| Crystal | Symmetry | Theory | Result |
|---|---|---|---|
| ZrCo2Ge | Fm-3m, no. 225 | DFT-r2SCAN | 3d orbital population per Co atom (occupied states) 7.9; mean energy of the filled cobalt 3d states measured from the Fermi level -2.03 eV; 4d orbital population per Zr atom (occupied states) 3.3; mean energy of the filled zirconium 4d states measured from the Fermi level -2.94 eV; 4s orbital population per Ge atom (occupied states) 1.3; mean energy of the filled germanium 4s states measured from the Fermi level -9.83 eV |
| Y8P3OS4 | R-3m | DFT-r2SCAN | 3p orbital population per S atom (occupied states) 4.7; mean energy of the filled sulfur 3p states measured from the Fermi level -5.26 eV |
| Ru2LaB2 | Fddd, no. 70 | DFT-r2SCAN | 5d orbital population per La atom (occupied states) 1.9; mean energy of the filled lanthanum 5d states measured from the Fermi level -2.70 eV; 4f orbital population per La atom (occupied states) 0.2; mean energy of the filled lanthanum 4f states measured from the Fermi level -1.63 eV; 4d orbital population per Ru atom (occupied states) 7.2; mean energy of the filled ruthenium 4d states measured from the Fermi level -2.52 eV |
| Mg4CsAsP2 | P4/mmm, no. 123 | r²SCAN+rVV10 | 5p orbital population per Cs atom (occupied states) 6.0; DOS-weighted average of E − E_VBM over occupied Cs 5p states -8.29 eV; 4s orbital population per As atom (occupied states) 1.8; DOS-weighted average of E − E_VBM over occupied As 4s states -10.52 eV; 4p orbital population per As atom (occupied states) 5.1; DOS-weighted average of E − E_VBM over occupied As 4p states -2.47 eV |
| Sc2MnAg | P4/mmm | DFT-r2SCAN | 3d orbital population per Sc atom (occupied states) 1.9; mean energy of the filled scandium 3d states measured from the Fermi level -1.49 eV; 3d orbital population per Mn atom (occupied states) 5.5; mean energy of the filled manganese 3d states measured from the Fermi level -3.12 eV; 4d orbital population per Ag atom (occupied states) 9.7; mean energy of the filled silver 4d states measured from the Fermi level -5.34 eV |
| Co2ScSb | Fm-3m, no. 225 | DFT-r2SCAN | 3d orbital population per Sc atom (occupied states) 2.2; mean energy of the filled scandium 3d states measured from the Fermi level -2.51 eV; 3d orbital population per Co atom (occupied states) 8.0; mean energy of the filled cobalt 3d states measured from the Fermi level -2.00 eV; 5s orbital population per Sb atom (occupied states) 1.5; mean energy of the filled antimony 5s states measured from the Fermi level -11.07 eV |
| TbSrNaCl6 | P-31c, no. 163 | r²SCAN+rVV10 | 5d orbital population per Tb atom (occupied states) 1.6; 3p orbital population per Cl atom (occupied states) 5.6; DOS-weighted average of E − E_VBM over occupied Cl 3p states -1.05 eV |
| AuScOSe | P2221 | DFT-r2SCAN | 5d orbital population per Au atom (occupied states) 9.6; DOS-weighted average of E − E_VBM over occupied Au 5d states -3.25 eV; 3d orbital population per Sc atom (occupied states) 1.3; DOS-weighted average of E − E_VBM over occupied Sc 3d states -4.19 eV; 2p orbital population per O atom (occupied states) 5.0; DOS-weighted average of E − E_VBM over occupied O 2p states -4.58 eV |
| SnPtNi4 | P6/mmm, no. 191 | DFT-r2SCAN | 3d orbital population per Ni atom (occupied states) 8.9; mean energy of the filled nickel 3d states measured from the Fermi level -1.97 eV; 5d orbital population per Pt atom (occupied states) 9.1; mean energy of the filled platinum 5d states measured from the Fermi level -3.96 eV; 5s orbital population per Sn atom (occupied states) 1.4; mean energy of the filled tin 5s states measured from the Fermi level -8.91 eV |
| Ga2Au2HfSc | P-6m2, no. 187 | DFT-r2SCAN | 3d orbital population per Sc atom (occupied states) 1.8; mean energy of the filled scandium 3d states measured from the Fermi level -2.22 eV; 5d orbital population per Hf atom (occupied states) 3.1; mean energy of the filled hafnium 5d states measured from the Fermi level -2.65 eV; 5d orbital population per Au atom (occupied states) 9.5; mean energy of the filled gold 5d states measured from the Fermi level -5.48 eV |
| PtPd2Ca2 | C2/c, no. 15 | DFT-r2SCAN | 4d orbital population per Pd atom (occupied states) 9.6; mean energy of the filled palladium 4d states measured from the Fermi level -2.73 eV; 5d orbital population per Pt atom (occupied states) 9.3; mean energy of the filled platinum 5d states measured from the Fermi level -2.63 eV |
| Bi2V3(PO4)6 | P1 | r²SCAN+U | 3p orbital population per P atom (occupied states) 1.0; DOS-weighted average of E − E_VBM over occupied P 3p states -6.33 eV; 2p orbital population per O atom (occupied states) 5.0; DOS-weighted average of E − E_VBM over occupied O 2p states -4.14 eV |
| BaTi(PO4)2 | P-3m1 | DFT-r2SCAN | 2p orbital population per O atom (occupied states) 5.0; DOS-weighted average of E − E_VBM over occupied O 2p states -2.72 eV |
| Ir2V2GeSi | Pm, no. 6 | DFT-r2SCAN | 3d orbital population per V atom (occupied states) 3.8; DOS-weighted average of E − E_VBM over occupied V 3d states -1.75 eV; 5d orbital population per Ir atom (occupied states) 8.0; DOS-weighted average of E − E_VBM over occupied Ir 5d states -3.49 eV; 4s orbital population per Ge atom (occupied states) 1.4; DOS-weighted average of E − E_VBM over occupied Ge 4s states -9.06 eV |
| InPt6Pd5 | Immm, no. 71 | DFT-r2SCAN | 5p orbital population per In atom (occupied states) 2.1; mean energy of the filled indium 5p states measured from the Fermi level -4.41 eV |
| IrCo2Zr3 | Cmmm, no. 65 | DFT-r2SCAN | 4d orbital population per Zr atom (occupied states) 3.1; mean energy of the filled zirconium 4d states measured from the Fermi level -2.63 eV; 3d orbital population per Co atom (occupied states) 7.7; mean energy of the filled cobalt 3d states measured from the Fermi level -2.49 eV; 5d orbital population per Ir atom (occupied states) 7.9; mean energy of the filled iridium 5d states measured from the Fermi level -3.54 eV |
| Pt2NiF8 | C2/m, no. 12 | r²SCAN+U | 3d orbital population per Ni atom (occupied states) 8.1; DOS-weighted average of E − E_VBM over occupied Ni 3d states -2.46 eV; 5d orbital population per Pt atom (occupied states) 7.8; DOS-weighted average of E − E_VBM over occupied Pt 5d states -2.36 eV; 2p orbital population per F atom (occupied states) 5.6; DOS-weighted average of E − E_VBM over occupied F 2p states -4.09 eV |
| SnZnLa3 | C2/m, no. 12 | DFT-r2SCAN | 5s orbital population per Sn atom (occupied states) 1.3; mean energy of the filled tin 5s states measured from the Fermi level -7.04 eV; 5p orbital population per Sn atom (occupied states) 2.8; mean energy of the filled tin 5p states measured from the Fermi level -1.76 eV |
| Mo2V5Ti | I4/mmm, no. 139 | DFT-r2SCAN | 3d orbital population per Ti atom (occupied states) 2.9; mean energy of the filled titanium 3d states measured from the Fermi level -1.53 eV; 3d orbital population per V atom (occupied states) 3.9; mean energy of the filled vanadium 3d states measured from the Fermi level -1.40 eV; 4d orbital population per Mo atom (occupied states) 5.4; mean energy of the filled molybdenum 4d states measured from the Fermi level -2.11 eV |
| Cu6Li7O12 | P-1, no. 2 | DFT-r2SCAN | 3d orbital population per Cu atom (occupied states) 9.0; mean energy of the filled copper 3d states measured from the Fermi level -3.81 eV; 2p orbital population per O atom (occupied states) 5.1; mean energy of the filled oxygen 2p states measured from the Fermi level -3.80 eV |
| MnOF | P41212 | r²SCAN+U | 3d orbital population per Mn atom (occupied states) 4.8; DOS-weighted average of E − E_VBM over occupied Mn 3d states -3.49 eV; 2p orbital population per O atom (occupied states) 5.1; DOS-weighted average of E − E_VBM over occupied O 2p states -2.91 eV; 2p orbital population per F atom (occupied states) 5.7; DOS-weighted average of E − E_VBM over occupied F 2p states -4.82 eV |
| Ga2RuPa | P21/m, no. 11 | DFT-r2SCAN | 6d orbital population per Pa atom (occupied states) 3.1; mean energy of the filled protactinium 6d states measured from the Fermi level -3.45 eV; 5f orbital population per Pa atom (occupied states) 1.7; mean energy of the filled protactinium 5f states measured from the Fermi level -1.58 eV; 4d orbital population per Ru atom (occupied states) 7.2; mean energy of the filled ruthenium 4d states measured from the Fermi level -2.89 eV |
| Sn3AuY3 | C2/m, no. 12 | DFT-r2SCAN | 5p orbital population per Sn atom (occupied states) 3.0; mean energy of the filled tin 5p states measured from the Fermi level -2.72 eV |
| C16H12F3N3O3S | P-1, no. 2 | r²SCAN+rVV10 | 2p orbital population per C atom (occupied states) 2.7; DOS-weighted average of E − E_VBM over occupied C 2p states -5.05 eV; 1s orbital population per H atom (occupied states) 0.7; DOS-weighted average of E − E_VBM over occupied H 1s states -5.96 eV; 2p orbital population per O atom (occupied states) 4.9; DOS-weighted average of E − E_VBM over occupied O 2p states -2.94 eV |
| ZnBaOSe | Cmcm, no. 63 | DFT-r2SCAN | 5p orbital population per Ba atom (occupied states) 5.9; DOS-weighted average of E − E_VBM over occupied Ba 5p states -12.26 eV; 3d orbital population per Zn atom (occupied states) 9.9; DOS-weighted average of E − E_VBM over occupied Zn 3d states -6.12 eV; 2p orbital population per O atom (occupied states) 5.4; DOS-weighted average of E − E_VBM over occupied O 2p states -2.51 eV |
| AlAuPtPd | P4mm, no. 99 | DFT-r2SCAN | 4d orbital population per Pd atom (occupied states) 9.4; mean energy of the filled palladium 4d states measured from the Fermi level -3.35 eV; 5d orbital population per Pt atom (occupied states) 9.1; mean energy of the filled platinum 5d states measured from the Fermi level -3.72 eV; 5d orbital population per Au atom (occupied states) 9.7; mean energy of the filled gold 5d states measured from the Fermi level -4.07 eV |
| Ag5PdY6 | Cmmm, no. 65 | DFT-r2SCAN | 4d orbital population per Y atom (occupied states) 2.1; mean energy of the filled yttrium 4d states measured from the Fermi level -1.95 eV; 4d orbital population per Pd atom (occupied states) 9.3; mean energy of the filled palladium 4d states measured from the Fermi level -3.29 eV; 4d orbital population per Ag atom (occupied states) 9.7; mean energy of the filled silver 4d states measured from the Fermi level -5.25 eV |
| CoTh2C | Cmcm, no. 63 | DFT-r2SCAN | 2p orbital population per C atom (occupied states) 3.1; mean energy of the filled carbon 2p states measured from the Fermi level -1.89 eV |
| In3FeY8 | P63mc, no. 186 | DFT-r2SCAN | 5p orbital population per In atom (occupied states) 2.6; mean energy of the filled indium 5p states measured from the Fermi level -1.63 eV |
| GaInV4C2 | P-6m2, no. 187 | DFT-r2SCAN | 3d orbital population per V atom (occupied states) 3.9; mean energy of the filled vanadium 3d states measured from the Fermi level -2.59 eV; 5s orbital population per In atom (occupied states) 1.1; mean energy of the filled indium 5s states measured from the Fermi level -6.29 eV; 5p orbital population per In atom (occupied states) 2.3; mean energy of the filled indium 5p states measured from the Fermi level -3.85 eV |
| Y3PS6 | Cmc21, no. 36 | DFT-r2SCAN | 4d orbital population per Y atom (occupied states) 1.7; 3p orbital population per P atom (occupied states) 2.8; 3p orbital population per S atom (occupied states) 4.7; DOS-weighted average of E − E_VBM over occupied S 3p states -2.62 eV |
| Ag7TeSe3 | Cm, no. 8 | DFT-r2SCAN | 4p orbital population per Se atom (occupied states) 4.9; mean energy of the filled selenium 4p states measured from the Fermi level -2.92 eV |